First-principles data

PdTeSe [P3m1]
functional: r2SCAN+rVV10
volume: 22 Å³/atom